First-principles data

In₂Mg₇ (P3̄1m), (112̄0) face, 5.5-Å-thick slab by GGA-PBEsol (remark: doubtful: the cells may differ in a second way, such as a distortion that only some of them made, so their differences needn't come from the stated change) -> γ_surf 0.67 J/m²
SnMgCa (P4/nmm), As_Sn center, 1-in-8 replacement by PBEsol+D3 (remark: doubtful: it includes the strain energy of another functional's geometry) -> substitution energy -0.49 eV